compound & symmetry & case & measured & functional & remark & result \\
\hline
vanadium(IV) oxide(R) & - & (1 0 0) facet, 6.8 Å film & VO2 (P21/c): work function = 4.81 eV & PBEsol & - & work function 5.71 eV \\
W$_2$ZnMgO$_8$ & P2 & substitutional vanadium on the W site (site 1 of 2), 1 in 8 & - & optB88-vdW & doubtful: it includes the strain energy of another functional's geometry & substitution energy 1.72 eV \\